DFT results

DFT (PBEsol) run on 4H-SiC, 4H polytype, quasi-cubic (k) Si site finished: Si self-force constant along the softest principal axis = 24.6 eV/Å², on-site force constant of Si along the intermediate principal axis = 25.6 eV/Å², on-site IFC of Si (stiffest axis) = 25.6 eV/Å²